First-principles data

Formula & System & Theory & Remark & Result \\
\hline
gas-phase H⁻ elimination from BH2(OH2)⁻ (a complex of weakly interacting fragments) to form BH(OH2) & - & ωB97M-V//ωB97X-D3(BJ) & not checked against measurements; a structure keeps a stray imaginary mode & reaction energy for dissociation at 0 K 6.49 eV \\
gas-phase ion-pair dissociation e⁻ + MoF6 → MoF5⁺ + F⁻ + e⁻ & - & CCSD(T)//ωB97X-D3(BJ) & not checked against measurements; some of this molecule's thresholds have a large triples correction & thermodynamic threshold (T = 0 K) 10.46 eV \\
polar orthorhombic (Pca21) HfO2 with Ti on 3.12% of the cation sites & stress-free, one quasi-random Hf31TiO64 cell, uniform polarization reversal with oxygen crossing the cation planes, through Pbcm & DFT (PBEsol) & not checked against measurements & energy barrier for polarization reversal 162.5 meV per formula unit; end-point energy difference of the switching path (final minus initial) at fixed dopant arrangement 0.1 meV per formula unit; spontaneous polarization Ps (half the switched charge along c) 68.0 μC cm⁻² \\
gas-phase reaction SeMe(SiMe3) → SeMe + SiMe3 & - & a collision-limit estimate on ωB97M(2)//PBE0-D3(BJ) & not checked against measurements & log10(k∞,max/s⁻¹) at 200 °C -18.9; log10(k∞,max/s⁻¹) at 300 °C -12.4; log10(k∞,max/s⁻¹) at 400 °C -7.9 \\
fluorine incorporated in place of oxygen in an amorphous oxide of In, Ga and Zn in the atomic ratio 4:2:3 & averaged across sites, EF at the CBM, relative to half the F2 and half the O2 energies & HISS & a learned potential made the glass; not checked against measurements & energy of formation for charge state +1 -0.70 eV \\
gas-phase reaction RuF5 → RuF4 + F & - & a collision-limit estimate on ωB97M(2)//PBE0-D3(BJ) with Lindemann falloff & not checked against measurements & log10 of the upper-bound rate coefficient in s⁻¹ (300 °C, 100 Pa N2 buffer gas) -6.8 \\
CH3NH adsorbed on Si-terminated C54-TiSi2(111) & - & optB88-vdW//rev-vdW-DF2 & the same calculation in rev-vdW-DF2 missed its lab check & formation energy (gas-phase references: CH4, NH3, H2) 0.05 eV \\
C6H8 (1,3-cyclohexadiene) adlayer on Ir(111) & 1.61 nm² cell, chd: 1,3-cyclohexadiene & optB88-vdW//rev-vdW-DF2 & not checked against measurements; a forced packing, past saturation & adsorption energy per adsorbate averaged over the adlayer, 3.1 per square nanometre, negative if bound -1.62 eV; adsorption energy per adsorbate averaged over the adlayer, 5.0 per square nanometre, negative if bound -0.36 eV \\